| Compound | System | Functional | Remark | Ru-C distance in the transition state (breaking bond) [Å] | Magnitude of the transition state's imaginary frequency (rigid slab) [cm-1] | Net Bader charge on the adsorbate in the transition state [e] | Zero-point correction to the forward barrier [eV] |
|---|---|---|---|---|---|---|---|
| reaction Ru(EtCp)2* → Ru(EtCp)* + (EtCp)* on Ru(0001) precovered with 10.1 H per nm² | surface cell area 1.59 nm² | rev-vdW-DF2 | the search may have missed a lower arrangement of the layer; DFT didn't follow the whole path | 2.13 | 79 | -0.11 | -0.12 |